We ran r²SCAN on Sc2Cr4Si5 (No. 72) and found that its net spin moment is 0.00 μ_B/atom.

When NaAgS2O3·H2O (No. 7) is calculated with r²SCAN, the average electron effective mass is 0.48 m_0.

We ran r²SCAN on RbPt(PO4)2 (No. 147) and found that its calculated band-gap energy is 0.00 eV.

We ran r²SCAN+U+rVV10 on TlPbCoCl5 (C2/c) and found that its maximum integrated spin magnetization within an atomic sphere is 2.59 μB.

We ran r²SCAN on Y2Rh3Si5 (Ibam) and found that its DOS at E_F is 0.38 per eV per atom.

We ran r²SCAN on CrFe8 (No. 139) and found that its mean Bader effective charge Q_B of Cr is 0.46 e and its mean Bader effective charge Q_B of Fe is -0.06 e.

When NbRhSb (No. 216) is calculated with r²SCAN, the interband ε_2 at 0.5 eV is 34, the interband ε_2 at 0.75 eV is 21, the interband ε_2 at 1 eV is 9.5, the interband ε_2 at 1.25 eV is 9.1, the interband ε_2 at 1.5 eV is 6.1 and the interband ε_2 at 2 eV is 5.6.

We ran r²SCAN+U+rVV10 on SrFeCl4 (I4122) and found that its mean atomic volume is 29.0 Å3/atom.